r2SCAN run on melt-quenched amorphous InGaZnO4 (quench rate 3 K/ps), Ga atom (with a share of the trapped electrons; neighbours O at 1.87, 1.93 and 1.98 Å; nearest metal Zn at 2.39 Å; 4.47 Å from the defect) at interstitial H (charge -1; as a hydroxyl; nearest metals Ga at 2.4 Å, Zn at 2.5 Å, Zn at 2.6 Å, In at 2.7 Å and In at 2.8 Å) (remark: not checked against measurements; a learned potential made the glass; metals trap two of the electrons, and in HSE06 such forms are almost never as stable as charge +1; includes a lasting rearrangement of the glass; without the cell's charged background, about 0.2 eV higher per unit of positive charge; with the core hole its sign may differ) finished: Ga 1s XPS binding energy shift (initial-state approximation) referenced to the mean of all Ga sites in the defect-free film = 0.30 eV, initial-state contribution to the Ga 1s binding energy shift, referenced to the same atom with no defect present = -0.02 eV